Q: What does SevenNet-l3i5 (machine-learned potential) give for ZrTaNb2N4 in P3m1 (-2.4% biaxial strain in the (0001) plane)?
A: The mean atomic volume is 10.8 Å³ per atom.

Task: estimate the DFT (PBE) result for tetragonal NbAs in I4_1md, no. 109.
Answer: Hill shear modulus 82.68 GPa, polycrystalline Young's modulus (Hill) 211.6 GPa, elastic modulus C11 265.2 GPa, elastic modulus C12 141.9 GPa, elastic modulus C13 106.2 GPa and elastic modulus C33 216.5 GPa

Task: estimate the HSE06 hybrid DFT result for hexagonal ordered CaS0.5Se0.5 in P-6m2, no. 187.
Answer: theoretical band-gap energy 3.63 eV

Task: estimate the PET-OMat-S (machine-learned potential) result for Ag3CuAu2Sn2 in Amm2.
Answer: wavenumber of the lowest-lying optical phonon at the Brillouin zone centre (negative if imaginary) 35.13 cm-1

Q: What does DFT (PBEsol) give for rhombohedral HfTaC2 in R-3m, no. 166 (remark: without LO-TO splitting)?
A: The highest-frequency Γ mode without LO–TO splitting is 711 cm-1.

Task: estimate the optB88-vdW result for ZnSiN2 in P3m1.
Answer: elastic modulus C13 75.30 GPa, elastic modulus C33 379.3 GPa, elastic modulus C44 71.82 GPa, ν_VRH 0.263, polycrystalline P-wave velocity 7.805 km/s and shear sound speed (polycrystalline) 4.424 km/s

Task: estimate the DFT (PBEsol) result for a sheet of MoSSe (+2% biaxial strain in its plane) (remark: without LO-TO splitting).
Answer: highest-frequency Γ mode without LO–TO splitting 434 cm-1

Task: estimate the DFT (PBEsol) result for hexagonal AuMg in P6_3/mmc, no. 194.
Answer: enthalpy of formation -0.45 eV/atom